compound & symmetry & method & remark & result & lab value \\
\hline
BiMn2O2(PO4) & Pnma & HSE06 & - & electronic dielectric constant 3.58; refractive index (RI) 1.89; birefringence 0.118; below-gap reflectance 0.095; αel 14.6 Å³ per formula unit & - \\
BiWSbO₆ & C2, No. 5 & r²SCAN & - & electronic dielectric constant 5.28; ionic permittivity 17.9; refractive index (RI) 2.30; birefringence 0.070; below-gap reflectance 0.155; αel 17.9 Å³ per formula unit & - \\
Mg₂HgSe₃ & Cc, No. 9 & r²SCAN and r²SCAN+rVV10 & - & electronic dielectric constant 5.60; ionic permittivity 4.40; refractive index (RI) 2.37; birefringence 0.040; below-gap reflectance 0.165; αel 23.4 Å³ per formula unit & - \\
Y₂IrO₆ & P4₂/mnm, No. 136 & HSE06 & - & electronic dielectric constant 5.58; refractive index (RI) 2.36; birefringence 0.029; below-gap reflectance 0.164; αel 17.5 Å³ per formula unit & - \\
NiTe6O13 & R-3 & r²SCAN+U and HSE06 & - & electronic dielectric constant 4.71; ionic permittivity 18.0; refractive index (RI) 2.17; birefringence 0.116; below-gap reflectance 0.136; αel 37.6 Å³ per formula unit & - \\
RbMg(CO3)F & P-62m & HSE06 & - & electronic dielectric constant 2.30; refractive index (RI) 1.52; birefringence 0.117; below-gap reflectance 0.042; αel 6.66 Å³ per formula unit & - \\
wurtzite MgS & P6₃mc, No. 186 & HSE06 & - & electronic dielectric constant 3.74; refractive index (RI) 1.93; birefringence 0.023; below-gap reflectance 0.101; αel 5.17 Å³ per formula unit & MgS (Fm-3m): refractive index 2.268 (at 589 nm, 298 K); MgS (rock-salt, Fm-3m): electronic permittivity 5.11 \\
Cd5Se4S & P3m1 & r²SCAN and r²SCAN+rVV10 & - & electronic dielectric constant 6.19; ionic permittivity 3.29; refractive index (RI) 2.49; birefringence 0.010; below-gap reflectance 0.182; αel 41.9 Å³ per formula unit & - \\
LiSr₃SbO₆ & R3̄c, No. 167 & r²SCAN & - & electronic dielectric constant 3.41; ionic permittivity 10.7; refractive index (RI) 1.85; birefringence 0.021; below-gap reflectance 0.089; αel 16.5 Å³ per formula unit & - \\
MoOF₃ & Cm, No. 8 & HSE06 & - & electronic dielectric constant 4.31; refractive index (RI) 2.08; birefringence 0.784; below-gap reflectance 0.122; αel 7.76 Å³ per formula unit & - \\
Y(SeO₃)F & P2₁/c, No. 14 & r²SCAN & - & electronic dielectric constant 3.39; ionic permittivity 7.11; refractive index (RI) 1.84; birefringence 0.154; below-gap reflectance 0.088; αel 8.56 Å³ per formula unit & - \\
MgHgS₂ & Pmc2₁, No. 26 & r²SCAN & - & electronic dielectric constant 5.49; ionic permittivity 5.86; refractive index (RI) 2.34; birefringence 0.063; below-gap reflectance 0.161; αel 13.9 Å³ per formula unit & - \\
CaAl₂GeO₆ & C2/c, No. 15 & r²SCAN & has imaginary modes & electronic dielectric constant 2.89; refractive index (RI) 1.70; birefringence 0.052; below-gap reflectance 0.067; αel 11.3 Å³ per formula unit; maximum polar-mode LO frequency ωLO 928 1/cm & - \\
PuCl₃ & P6₃/m, No. 176 & HSE06 & - & electronic dielectric constant 3.75; refractive index (RI) 1.94; birefringence 0.097; below-gap reflectance 0.102; αel 11.6 Å³ per formula unit & - \\
DyWO₄Br & P1̄, No. 2 & HSE06 & - & electronic dielectric constant 3.48; refractive index (RI) 1.87; birefringence 0.091; below-gap reflectance 0.091; αel 13.5 Å³ per formula unit & - \\
CuInSe2 & I-42m & HSE06 & - & electronic dielectric constant 6.45; refractive index (RI) 2.54; birefringence 0.006; below-gap reflectance 0.189; αel 15.8 Å³ per formula unit & CuInSe2 (chalcopyrite, I-42d): electronic permittivity 8.1 (300 K), refractive index 2.7 \\
CaAg(SeO₃)₂ & C2/c, No. 15 & HSE06 & - & electronic dielectric constant 3.84; refractive index (RI) 1.96; birefringence 0.464; below-gap reflectance 0.105; αel 17.7 Å³ per formula unit & - \\
SnTe₂S₆ & C2/m, No. 12 & r²SCAN and r²SCAN+rVV10 & has imaginary modes & electronic dielectric constant 11.2; refractive index (RI) 3.34; birefringence 1.242; below-gap reflectance 0.291; αel 40.4 Å³ per formula unit; maximum polar-mode LO frequency ωLO 332 1/cm & - \\
alpha-WO₃ & P4/ncc, No. 130 & r²SCAN & has imaginary modes & electronic dielectric constant 5.90; refractive index (RI) 2.43; birefringence 0.504; below-gap reflectance 0.174; αel 8.02 Å³ per formula unit; maximum polar-mode LO frequency ωLO 1039 1/cm & WO3 (P21/c): electronic permittivity 5 (300 K), refractive index 2.5 (single crystal, 298 K, mean of principal indices, modified Chaulnes method), size of the birefringence 0.42 (single crystal, 298 K, maximum birefringence, modified Chaulnes method) \\
Pb₃O₂Br₂ & Pnma, No. 62 & HSE06 & - & electronic dielectric constant 5.01; refractive index (RI) 2.24; birefringence 0.035; below-gap reflectance 0.146; αel 24.0 Å³ per formula unit & - \\
Mg₂CdZn₂Se₅ & Imm2, No. 44 & r²SCAN and r²SCAN+rVV10 & - & electronic dielectric constant 5.43; ionic permittivity 2.85; refractive index (RI) 2.33; birefringence 0.024; below-gap reflectance 0.160; αel 35.5 Å³ per formula unit & - \\
MgZrSe₂ & P6₃/mmc, No. 194 & HSE06 & - & electronic dielectric constant 14.0; refractive index (RI) 3.74; birefringence 1.077; below-gap reflectance 0.334; αel 15.7 Å³ per formula unit & - \\
Ni(NO₃)₂ & Pa3̄, No. 205 & HSE06 & - & electronic dielectric constant 2.79; refractive index (RI) 1.67; birefringence 0.000; below-gap reflectance 0.063; αel 9.06 Å³ per formula unit & - \\
RbLu(SO4)2 & P2/c & HSE06 & - & electronic dielectric constant 2.51; refractive index (RI) 1.58; birefringence 0.068; below-gap reflectance 0.051; αel 13.5 Å³ per formula unit & - \\